DFT results

Mn3Co4Ge (I4/mmm), (114) surface | r2SCAN | specific surface energy 2.2 J m-2
As2S5 (P21/c), (111) surface | r²SCAN+rVV10 | specific surface energy 0.1 J m-2
ZrIr (Cmcm), (111) surface | r2SCAN | specific surface energy 1.9 J m-2
TaVC2 (R-3m), (10-14) surface | r2SCAN | specific surface energy 1.5 J m-2
BiSc6Se5 (C2/m), (131) surface | r2SCAN | specific surface energy 0.5 J m-2
In8SiO14 (Pmc21), (010) surface | r2SCAN | specific surface energy 0.8 J m-2
Ti3Sn7O20 (Cmmm), (110) surface | r2SCAN | specific surface energy 1.3 J m-2
SbTe2 (P-3m1), (01-11) surface | r²SCAN+rVV10 | specific surface energy 0.3 J m-2
chromium aluminum carbide MAX phase, (20-21) surface | r2SCAN | specific surface energy 2.0 J m-2
Nb3As (P42/n), (120) surface | r2SCAN | specific surface energy 2.0 J m-2
BaLaMgRuO6 (Cm), (010) surface | r2SCAN | specific surface energy 1.3 J m-2
Sr2CaWO6 (P21/c), (10-2) surface | r²SCAN+rVV10 | specific surface energy 1.4 J m-2
SrCaPb (Pnma), (201) surface | r2SCAN | specific surface energy 0.7 J m-2
Sr2ZnSbP (P-6m2), (10-10) surface | r2SCAN | specific surface energy 0.3 J m-2
Ga2Al2GeO8 (C2/m), (20-1) surface | r2SCAN | specific surface energy 1.1 J m-2
Ba2CuUO6 (I4/m), (001) surface | r2SCAN | specific surface energy 0.8 J m-2
stishovite (silica), (110) surface | r2SCAN | specific surface energy 1.4 J m-2; vs measured: SiO2 (amorphous): mean surface energy 0.26 J/m² (296 K, total surface energy (enthalpy), heat of solution)
ScPtGe (Pnma), (201) surface | r²SCAN+rVV10 | specific surface energy 1.7 J m-2
Ta6Nb5Rh (Immm), (001) surface | PBEsol | specific surface energy 2.5 J m-2
Li2MgIn8 (P4/mmm), (113) surface | r2SCAN | specific surface energy 0.5 J m-2
NaAu2Ga (Pnma), (301) surface | r2SCAN | specific surface energy 0.6 J m-2
SmCuSb2 (P4/nmm), (111) surface | r2SCAN | specific surface energy 0.8 J m-2
Ti2MoTl (P4/mmm), (001) surface | r2SCAN | specific surface energy 1.4 J m-2
MgZr5Ru6 (Immm), (001) surface | r2SCAN | specific surface energy 2.3 J m-2